Computed values

orthorhombic CsNaTlAs (cesium sodium thallium arsenide) [Imm2] was studied in r²SCAN+rVV10, where its m_e* equals 0.78 m₀. BeHBr [Cmc21] was studied in r²SCAN+rVV10, where its m_e* equals 0.68 m₀.